- Zr2IrGa2 (P4/mbm): DFT-r2SCAN imaginary part of the dielectric constant due to interband transitions at 3 eV 15, imaginary part of the dielectric constant due to interband transitions at 5 eV 9.0
- HfNb<sub>4</sub>S<sub>8</sub> (#194): r2SCAN shifted to the HSE06 gap calculated absorption edge offset above E<sub>g</sub> 0.50 eV, threshold energy for direct absorption of 10 per micrometer 1.49 eV, α at 589 nm (direct transitions only) 33 per μm, ideal solar conversion efficiency of a 0.5 micron thick PV cell without phonon-assisted absorption 6.1 %
- Na<sub>4</sub>PoS (#141): DFT-HSE06 calculated E<sub>g</sub> (direct) 2.35 eV, calculated E<sub>g</sub>^SOC 1.86 eV, calculated smallest direct gap including spin–orbit coupling (SOC) 1.86 eV
- CaAu<sub>6</sub>Ge<sub>2</sub> (#123): DFT-r2SCAN unscreened Drude plasma frequency ħω_p 5.70 eV, unscreened plasma energy (minimum over polarisation directions) 5.24 eV, lowest plasmon energy ħω_pl 10.96 eV, plasmonic FOM (−Re ε/Im ε) at 633 nm 0.37, solar-weighted absorptance of an optically thick sample 35 %, visible transmittance T<sub>vis</sub> at a film thickness of 10 nm 26 %
- monoclinic SiP<sub>2</sub>O<sub>7</sub> (#14): DFT-r2SCAN Si-site V<sub>zz</sub> -0.80 ×10²¹ V/m², Si quadrupolar asymmetry parameter η<sub>Q</sub> 0.14
- BaCrTeO<sub>6</sub> (#5): DFT-r2SCAN Ba 5p PDOS per atom integrated over occupied states 5.9, normalized first moment of the occupied Ba 5p projected density of states about the VBM -10.93 eV, Cr 3d PDOS per atom integrated over occupied states 3.9, normalized first moment of the occupied Cr 3d projected density of states about the VBM -2.87 eV, Te 5s PDOS per atom integrated over occupied states 0.7, normalized first moment of the occupied Te 5s projected density of states about the VBM -9.72 eV
- BaGa<sub>2</sub>Se<sub>4</sub> (#97): r2SCAN+rVV10 E<sub>form</sub> -1.27 eV per atom
- MnF<sub>3</sub> (#221): r2SCAN+U σ<sub>abs</sub>/V for a small spherical nanoparticle in water at λ = 400–700 nm 33 μm²/μm³, σ<sub>abs</sub>/V for a small spherical nanoparticle in water at λ = 700–1350 nm 32 μm²/μm³